When the B_Te defect in tetragonal Zr5Te4 [I4/m] (1 of 12 replaced) is calculated with MS1 (remark: doubtful: it includes the strain energy of another functional's geometry), the substitutional energy is 2.89 eV.

We ran rev-vdW-DF2 on the Al_Si defect in orthorhombic Hf2PdSi2 [Immm] (1 of 16 replaced) (remark: doubtful: it includes the strain energy of another functional's geometry) and found that its substitutional energy is 0.86 eV.

We ran LDA on Pd substituting for Te (6-fold site) in Te4O9 [R-3] (1 in 8) (remark: doubtful: it includes the strain energy of another functional's geometry) and found that its substitutional energy is 5.07 eV.

We ran PBEsol on the Ga_Ge defect in tetragonal Ge2SiN4 [I41/amd] (1 of 8 replaced) and found that its substitutional energy is 0.94 eV.

We ran PBEsol on the Br_O defect in zinc silicate phase II (1 of 16 replaced) and found that its substitutional energy is 4.86 eV.

When the Nb_Zr defect in hexagonal Zr3Ta2Ge3 [P63/mcm] (1 of 12 replaced) is calculated with MACE-MPA-0 (machine-learned potential), the substitutional energy is 0.72 eV.

We ran HSE06 on the P_C defect (site 1 of 3) in rhombohedral Nb6C3N [R3] (1 of 12 replaced) and found that its substitutional energy is 1.13 eV.

When the In_Ga defect (site 1 of 2) in monoclinic Cu11Ga3 [Pm] (1 of 6 replaced) is calculated with OFR2 (remark: doubtful: it includes the strain energy of another functional's geometry), the substitutional energy is 0.60 eV.

When the Si_Ge defect (site 3 of 3) in orthorhombic ZrCo6Ge6 [Immm] (1 of 12 replaced) is calculated with HSE06 (remark: doubtful: it includes the strain energy of another functional's geometry), the substitutional energy is -0.63 eV.

We ran HSE06 on the Si_Ge defect (3-fold site) in monoclinic Ca3Pt2Rh2Ge4 [C2/m] (1 of 12 replaced) and found that its substitutional energy is -0.16 eV.

When the Fe_Ni defect in trigonal CoNi2Ga6 [P-3m1] (1 of 8 replaced) is calculated with PBEsol, the substitutional energy is 1.00 eV.

We ran mBEEF on the Pb_Bi defect in monoclinic ScTl2BiS4 [P2/m] (1 of 4 replaced) (remark: doubtful: it includes the strain energy of another functional's geometry) and found that its substitutional energy is 0.51 eV.

We ran PET-OMat-S (machine-learned potential) on the Fe_Cu defect (site 4 of 5) in monoclinic CoCu7 [P2/m] (1 of 28 replaced) and found that its substitutional energy is 0.18 eV.

We ran PBEsol on the Y_La defect in orthorhombic La2Zn4GaAl3 [C222] (1 of 6 replaced) and found that its substitutional energy is 0.28 eV.

We ran PET-OMat-S (machine-learned potential) on the Te_S defect (site 2 of 2) in monoclinic Sn2S3Se [C2] (1 of 18 replaced) and found that its substitutional energy is 0.38 eV.

When the Zr_Hf defect (3-fold site) in hexagonal Hf4SeS [P-6m2] (1 of 16 replaced) is calculated with HSE06, the substitutional energy is -0.12 eV.